ScNbTc4 (F-43m)
functional: r2SCAN
incompressibility: 233 GPa

Al$_{3}$Be$_{5}$B$_{4}$ (P$\bar{4}$3m, cubic)
functional: PBE
incompressibility: 142 GPa

Hg$_{2}$BaAs$_{2}$ (P$\bar{3}$m1, trigonal)
functional: r2SCAN
incompressibility: 48 GPa

Ru$_{2}$Ta (Immm, orthorhombic)
functional: r2SCAN
incompressibility: 275 GPa

Co$_{3}$VB$_{6}$ (Amm2, orthorhombic)
functional: r2SCAN
incompressibility: 295 GPa

UGeO4 (I41/a)
functional: r2SCAN+U
incompressibility: 189 GPa

AgLaOTe (P4/nmm, tetragonal)
functional: r2SCAN+rVV10
incompressibility: 71 GPa

BaP$_{2}$N$_{4}$ (P6$_{3}$22, hexagonal)
functional: PBE
incompressibility: 144 GPa